Simulation summary

According to PET-OMAD-S (machine-learned potential), Pt<sub>3</sub>Ge<sub>2</sub> in Cmcm has an energy of formation of -0.45 eV/atom.
According to r2SCAN, the (001) MoFe<sub>2</sub>B<sub>4</sub> surface in Immm (t<sub>film</sub> = 12.5 Å) (remark: doubtful) has a work function of 4.37 eV.
According to SevenNet-l3i5 (machine-learned potential), a neutral vacancy on the As sublattice (VAs) in zinc-blende AlAs in F-43m (54-atom host supercell, As-rich regime) has a defect formation energy of 3.55 eV.
At the PBE+D3 level, the (11-20) Pb<sub>3</sub>C<sub>2</sub>Ge surface in P3m1 (t<sub>film</sub> = 4.0 Å) shows an electron affinity of 4.04 eV.
According to PBEsol, the (010) Ta<sub>2</sub>WMoN<sub>4</sub> surface in Cm (t<sub>film</sub> = 6.1 Å) has an ionization energy of 3.94 eV.
At the PBE level, the (010) surface of CoNiAs2 in Pnnm (12.5 Å film) shows a surface energy of 0.82 J/m2.
According to PBE, Ba2PbAs2O8 in P1 has a computed band gap of 3.48 eV.
Experiment gives Cr (bcc, Im-3m) a mean surface energy of 2.2 J/m². At the LDA level, the (001) α-Cr surface (t<sub>film</sub> = 9.9 Å) (remark: doubtful: it includes the strain energy of another functional's geometry) shows a surface energy of 4.34 J/m2.
At the revTPSS level, the (100) PbGeSSe surface in Pmn2<sub>1</sub> (t<sub>film</sub> = 8.1 Å) shows a computed band gap of 0.98 eV.
According to PBEsol, Li<sub>3</sub>Ag<sub>3</sub>Sn<sub>2</sub> in Pmmm has a density of states within about 0.4 eV of the Fermi level of 0.318 states/eV per atom.
At the RPBE level, the (11-20) surface of wurtzite SiGe in P63mc (7.8 Å film, hydrogen-capped) shows an ionization energy of 4.70 eV.
At the PBE+D3(BJ) level, a free-standing 2D crystal of BiSbSe<sub>3</sub> in R3m (3L) shows a mean distance to the nearest neighbour of 2.860 Å, a height between the outermost atoms of 25.87 Å and a mean spacing of the layers of 9.463 Å.